Computed values

DFT (r2SCAN) gives Fe2VAl (No. 123) a λ at the reflectance dip of 480 nm and a reflectance at the dip of 57 %.
DFT (r2SCAN) predicts that SmCuGa3 (I4mm) has a λ at the reflectance dip of 690 nm and a reflectance at the dip of 54 %.
DFT (r2SCAN) predicts that CaGa4Al2 (No. 63) has a λ at the reflectance dip of 440 nm and a reflectance at the dip of 62 %.
DFT (r2SCAN) gives Ca5Rh12Ga7 (No. 166) a λ at the reflectance dip of 630 nm and a reflectance at the dip of 61 %.
DFT (r2SCAN) predicts that Sc4AsS4 (No. 87) has a λ at the reflectance dip of 400 nm and a reflectance at the dip of 26 %.
DFT (r2SCAN) predicts that LaYIr2Ga4 (No. 38) has a λ at the reflectance dip of 460 nm and a reflectance at the dip of 45 %.
DFT (r2SCAN) predicts that SrCaAu2Ge2 (P-3m1) has a λ at the reflectance dip of 560 nm and a reflectance at the dip of 46 %.
DFT (r2SCAN) predicts that LaPdPb (No. 189) has a λ at the reflectance dip of 440 nm and a reflectance at the dip of 43 %.
DFT (r2SCAN) predicts that SrCo2Al9 (I41/amd) has a λ at the reflectance dip of 460 nm and a reflectance at the dip of 53 %.
r²SCAN+rVV10 predicts that NbRhTe5 (No. 63) has a λ at the reflectance dip of 600 nm and a reflectance at the dip of 41 %.
r²SCAN+rVV10 gives InSn2Bi (No. 123) a λ at the reflectance dip of 560 nm and a reflectance at the dip of 77 %.
DFT (r2SCAN) predicts that Ru2Rh6Pt (No. 12) has a λ at the reflectance dip of 390 nm and a reflectance at the dip of 75 %.
DFT (r2SCAN) predicts that Y8P4S3 (C2/m) has a λ at the reflectance dip of 570 nm and a reflectance at the dip of 16 %.
DFT (r2SCAN) predicts that LaC2 (No. 15) has a λ at the reflectance dip of 440 nm and a reflectance at the dip of 6 %.
DFT (r2SCAN) gives Sr2Pd3Ag (No. 166) a λ at the reflectance dip of 740 nm and a reflectance at the dip of 50 %.
DFT (r2SCAN) gives BiHfGe2O8 (No. 119) a λ at the reflectance dip of 440 nm and a reflectance at the dip of 10 %.
DFT (r2SCAN) predicts that Zr6NiSi2 (No. 189) has a λ at the reflectance dip of 620 nm and a reflectance at the dip of 51 %.
DFT (r2SCAN) gives La2TiIr4Ge3 (No. 115) a λ at the reflectance dip of 690 nm and a reflectance at the dip of 44 %.
DFT (r2SCAN) predicts that Ca3AuAl3Sn2 (No. 189) has a λ at the reflectance dip of 670 nm and a reflectance at the dip of 56 %.
DFT (r2SCAN) predicts that Mg5ZnIn4 (No. 123) has a λ at the reflectance dip of 460 nm and a reflectance at the dip of 81 %.
DFT (r2SCAN) predicts that ZrNi4In (F-43m) has a λ at the reflectance dip of 600 nm and a reflectance at the dip of 49 %.
DFT (r2SCAN) predicts that ScNiGa2 (Cmcm) has a λ at the reflectance dip of 420 nm and a reflectance at the dip of 43 %.
DFT (r2SCAN) gives ErS2 (P4/nmm) a λ at the reflectance dip of 430 nm and a reflectance at the dip of 13 %.
DFT (r2SCAN) gives LaPd6Au6 (No. 71) a λ at the reflectance dip of 390 nm and a reflectance at the dip of 45 %.
DFT (r2SCAN) gives Mg2TiRh3 (No. 123) a λ at the reflectance dip of 550 nm and a reflectance at the dip of 48 %.
DFT (r2SCAN) gives Sr2CaCu2 (P4/mbm) a λ at the reflectance dip of 410 nm and a reflectance at the dip of 45 %.
DFT (r2SCAN) gives YZnGe (No. 187) a λ at the reflectance dip of 400 nm and a reflectance at the dip of 41 %.
DFT (r2SCAN) gives Y2CuSe (No. 63) a λ at the reflectance dip of 440 nm and a reflectance at the dip of 25 %.
DFT (r2SCAN) predicts that CaNb2Al4 (No. 139) has a λ at the reflectance dip of 460 nm and a reflectance at the dip of 46 %.
DFT (r2SCAN) gives Ca2AgAl (No. 123) a λ at the reflectance dip of 580 nm and a reflectance at the dip of 42 %.
DFT (r2SCAN) predicts that MnCo (No. 166) has a λ at the reflectance dip of 480 nm and a reflectance at the dip of 52 %.
DFT (r2SCAN) gives BaMgAuSn2 (No. 119) a λ at the reflectance dip of 660 nm and a reflectance at the dip of 44 %.